| compound | space group | case | method | remark | surface energy γ [J m-2] |
|---|---|---|---|---|---|
| delafossite PdCoO2 | R-3m | (11-20) surface, 8.6 Å film | PW91 | doubtful: it includes the strain energy of another functional's geometry | 1.47 |
| HfPtSi (010) | Pnma, #62 | 5.8 Å thick film | SevenNet-l3i5 (machine-learned potential) | - | 1.79 |
| W2MoSi6 | Fmmm | (100) surface, 4.5 Å film | DFT (PBEsol) | - | 2.48 |
| S | Cmmm | (001) surface, 10.3 Å film | SevenNet-l3i5 (machine-learned potential) | - | -0.29 |